DFT results

Task: estimate the r²SCAN result for a neutral antimony monovacancy (V_Sb) (site 3 of 4) in ordered In0.6Al0.4As0.2Sb0.8 (Imm2) (30-atom supercell) (remark: doubtful: the moment doesn't fit the electron count, so bands are partly filled on this k-mesh).
Answer: net spin moment of the cell 0.531 μB and largest spin moment on one atom 0.075 μB

Task: estimate the HSE06 result for iron incorporated on the germanium sublattice (Fe_Ge) in rhombohedral GeTe (3.7% Fe substitution).
Answer: net spin moment of the cell 4 μB and largest spin moment on one atom 3.548 μB

Q: What does PBEsol give for a neutral nitrogen monovacancy (V_N) in Ca2NCl (P63/mmc) (32-atom supercell) (remark: doubtful)?
A: The net spin moment of the cell is 0.266 μB and the largest spin moment on one atom is 0.010 μB.

Task: estimate the LDA result for nickel incorporated on the gallium sublattice (Ni_Ga) (6-fold site) in beta-Ga2O3 (25% Ni substitution).
Answer: net spin moment of the cell 1 μB and largest spin moment on one atom 0.728 μB

Task: estimate the r²SCAN result for manganese incorporated on the tin sublattice (Mn_Sn) in α-PbO2-type SnO2 (25% Mn substitution).
Answer: net spin moment of the cell 3 μB and largest spin moment on one atom 2.647 μB

Q: What does PBEsol give for gold incorporated on the gallium sublattice (Au_Ga) in wurtzite GaN (P63mc) (25% Au substitution)?
A: The net spin moment of the cell is 0.100 μB and the largest spin moment on one atom is 0.049 μB.

Task: estimate the r2SCAN+rVV10 result for ScAg3As2O7N (Cm) (pair in the far arrangement).
Answer: net spin moment of the cell 2 μB and largest spin moment on one atom 0.630 μB

Q: What does TASK give for platinum incorporated on the silver sublattice (Pt_Ag) in chalcopyrite AgAlS2 (1-in-8 replacement)?
A: The net spin moment of the cell is 1 μB and the largest spin moment on one atom is 0.593 μB.